| Compound | System | Theory | Remark | Gas-phase electronic part of the Gibbs energy barrier at 25 °C [kJ/mol] | Continuum solvation part of the Gibbs energy barrier at 25 °C [kJ/mol] | Zero-point part of the Gibbs energy barrier at 25 °C [kJ/mol] | Thermal enthalpy part of the Gibbs energy barrier at 25 °C [kJ/mol] | Entropic (-TΔS) part of the Gibbs energy barrier at 25 °C [kJ/mol] |
|---|---|---|---|---|---|---|---|---|
| Si–N acid hydrolysis with H3O⁺(aq) at Si(OH)2-NH in cyclo-Si(OH)2NH(SiH2NH)2 (Si3N4 cluster model) | 3 additional explicit water molecules, 1 M etchant, associative mechanism | ωB97M-V/SMD//B3LYP-D4 | this method missed its lab check; ωB97M-V's Si-N barriers are far below those from measured etch rates | -104.1 | 60.8 | 23.8 | -8.5 | 73.0 |
| aqueous cleavage of the Si-B bond of SiH2(OH)-BH3⁻ (a cluster model of boron-doped silicon) by F⁻ | extra explicit H2O: 3, etchant: 1 mol/L, pathway: direct, no adduct | ωB97M-V/SMD//B3LYP-D4 | this method missed its lab check; continuum solvation is poor at so high a charge | 351.6 | -257.3 | 4.5 | -6.9 | 66.2 |
| Si(NH2)3-OSiH3 + HF2⁻ reaction in water (Si–O cleavage, silicon oxynitride cluster model) | 3 additional explicit water molecules, 1 M etchant, associative mechanism | ωB97M-V/SMD//B3LYP-D4 | this method missed its lab check; probably overstates the barrier, as another protonated group would leave first | 29.6 | 52.2 | -5.9 | -4.8 | 11.8 |
| aqueous cleavage of the Si-Br bond of Si(SiH3)3-Br (a cluster model of silicon after a halogen's etch) by water (helped by F⁻) | 3 additional explicit water molecules, 1 M etchant, associative mechanism | ωB97M-V/SMD//B3LYP-D4 | this method missed its lab check; rough, as its top isn't a saddle | -51.9 | 19.4 | 8.2 | 2.4 | 49.5 |
| Si–N bond cleavage in Si(NHSiH3)(OSiH3)(OH)-NHSiH3 (silicon oxynitride cluster model) via acid hydrolysis with H3O⁺ in water | 3 additional explicit water molecules, 1 M etchant, associative mechanism | ωB97M-V/SMD//B3LYP-D4 | this method missed its lab check; ωB97M-V's Si-N barriers are far below those from measured etch rates | -72.5 | 31.1 | 26.3 | -9.3 | 75.5 |
| the aqueous cleavage of the Si-Ge bond of Si(GeH3)F2-GeH3 (a cluster model of SiGe) by OH⁻ | 3 further explicit waters, etchant at 1 mol/L, associative path | ωB97M-V/SMD//B3LYP-D4 | this method missed its lab check; rough, as its top isn't a saddle; ωB97M-V's barriers for Ge and SiGe are far above those from measured etch rates | -31.6 | 7.1 | 9.2 | -0.4 | 54.9 |
| reaction of the Cl⁻ anion with Zr(OH)3–OZr(OH)3 (model compound for ZrO2) that cleaves the Zr–O linkage in water | pathway with the entering group first bound to the metal, at 1 M etchant with 3 more explicit waters | ωB97M-V/SMD//B3LYP-D4 | this method missed its lab check; the metal has fewer neighbors than in many solids, so may react far more easily than its film; the metal may hold too few waters; ωB97M-V's barriers on metals are below measured ones; forms with a further bridge, which can be much lower, were left out | 35.8 | 12.4 | 2.9 | -3.4 | 6.3 |
| aqueous oxidation of the Si-H bond of Si(NH2)3-H (a cluster model of hydrogen-rich nitride or polysilazane) by H2O2 | 3 additional explicit water molecules, 1 M etchant, stepwise oxidation | ωB97M-V/SMD//B3LYP-D4 | this method missed its lab check; probably overstates the barrier, as another protonated group would leave first | 79.4 | -18.7 | 0.5 | -4.0 | 8.6 |
| cleavage of the Si–H bond in the SiGe cluster model Si(GeH3)3–H by HF in aqueous solution | 3 additional explicit water molecules, 1 M etchant, associative mechanism | ωB97M-V/SMD//B3LYP-D4 | this method missed its lab check | 83.3 | -30.3 | -10.4 | 4.5 | 39.9 |
| H3PO4-assisted hydrolysis of the Si–N bond in the silicon nitride cluster model Si(NH2)F2-NHSiH3 in aqueous solution | 3 additional explicit water molecules, 1 M etchant, associative mechanism | ωB97M-V/SMD//B3LYP-D4 | this method missed its lab check; probably overstates the barrier, as another protonated group would leave first; ωB97M-V's Si-N barriers are far below those from measured etch rates | 99.7 | -32.0 | -3.5 | 0.6 | -2.9 |
| reaction of H3PO4 with the arsenic-doped oxide model cluster SiF3-OAs(OH)2 in water that breaks the Si–O bond | 3 additional explicit water molecules, 1 M etchant, associative mechanism | ωB97M-V/SMD//B3LYP-D4 | this method missed its lab check | -2.4 | -30.1 | 12.5 | -6.6 | 71.8 |
| the aqueous cleavage of the Si-N bond of Si(OH)2-NH in the ring Si(OH)2NH(SiH2NH) (a cluster model of silicon nitride) by HF | 3 further explicit waters, etchant at 1 mol/L, direct path with no adduct | ωB97M-V/SMD//B3LYP-D4 | this method missed its lab check; ωB97M-V's Si-N barriers are far below those from measured etch rates | 42.4 | 4.2 | 3.9 | -0.4 | 2.3 |
| reaction of OH⁻ with the SiGe oxide model cluster Si(OH)3-OGe(OH)3 in water that breaks the Si–O bond | 3 additional explicit water molecules, 1 M etchant, associative mechanism | ωB97M-V/SMD//B3LYP-D4 | this method missed its lab check | 54.9 | -10.4 | -1.2 | -4.1 | 9.1 |
| wet-etch step in which aqueous HF2⁻ and NH4⁺ together break the Ga-O bond of the Ga2O3 model Ga(OH)2(H2O)-OGa(OH)2(H2O) | 3 extra explicit H2O, [preassociated etchant] = 1 M, via initial coordination of the entering group to the metal | ωB97M-V/SMD//B3LYP-D4 | this method missed its lab check; the metal has fewer neighbors than in many solids, so may react far more easily than its film; the metal may hold too few waters; ωB97M-V's barriers on metals are below measured ones; forms with a further bridge, which can be much lower, were left out | 21.3 | 16.7 | -5.0 | -0.3 | -1.2 |
| aqueous-phase oxidation of GeH2(OH)-SGeH3 (a model cluster for GeS2) with Br2 at the Ge-S bond | 3 additional explicit water molecules, 1 M etchant, stepwise oxidation | ωB97M-V/SMD//B3LYP-D4 | this method missed its lab check; the vibrations don't confirm a saddle; B3LYP-D4 and ωB97M-V disagree, so the saddle may be misplaced | -49.2 | 15.7 | 6.4 | -0.1 | 58.4 |
| the aqueous cleavage of the Sn-O bond of Sn(OH)3-OZn(OH)(H2O)2 (a cluster model of an oxide of In, Ga, Zn or Sn, such as IGZO or ITO) by acid hydrolysis with H3O⁺ | 3 further explicit waters, etchant at 1 mol/L, hydrolysis | ωB97M-V/SMD//B3LYP-D4 | this method missed its lab check; the metal has fewer neighbors than in many solids, so may react far more easily than its film; the metal may hold too few waters; ωB97M-V's barriers on metals are below measured ones; forms with a further bridge, which can be much lower, were left out | 45.3 | 30.4 | -0.5 | -2.4 | 3.2 |